* orthorhombic La3Si [Pnma]: r2SCAN (remark: the magnetic order is undecided) magnetic moment 0.24 μ_B/atom
* monoclinic ZnNi15Si8O32 [C2/m]: r2SCAN+U (remark: the magnetic order is undecided) magnetic moment 0.04 μ_B/atom
* tetragonal RbCu2Sb2 [I4/mmm]: r2SCAN+rVV10 magnetic moment 0.00 μ_B/atom
* TiAl8C7 [R-3m]: r2SCAN magnetic moment 0.00 μ_B/atom
* cubic Hg2Ni2OF6 [Fd-3m]: r2SCAN+rVV10 magnetic moment 0.00 μ_B/atom
* γ-Sr2GeSe4: r2SCAN magnetic moment 0.00 μ_B/atom
* tetragonal SrMg6Al2 [P4/mmm]: r2SCAN+rVV10 magnetic moment 0.00 μ_B/atom
* monoclinic TiS3 [P2_1/m]: r2SCAN+D4 magnetic moment 0.00 μ_B/atom
* hexagonal PaFeAl [P-62m]: r2SCAN magnetic moment 0.14 μ_B/atom
* cubic Zr4Re2N [Fd-3m]: r2SCAN magnetic moment 0.00 μ_B/atom
* orthorhombic Ti3AlN [Cmcm]: LDA magnetic moment 0.00 μ_B/atom
* monoclinic Li4CrTiO6 [C2]: r2SCAN+U (remark: the magnetic order is undecided) magnetic moment 0.17 μ_B/atom
* rhombohedral ZrS2 [R-3m]: r2SCAN+rVV10 magnetic moment 0.00 μ_B/atom
* monoclinic Ca2MnZrO6 [P2_1/c]: r2SCAN+U magnetic moment 0.00 μ_B/atom
* tetragonal KAg3Cu4Al8Te16 [I-4]: HSEsol magnetic moment 0.00 μ_B/atom
* rhombohedral K4BeAs2 [R-3m]: HSE06+D3 magnetic moment 0.00 μ_B/atom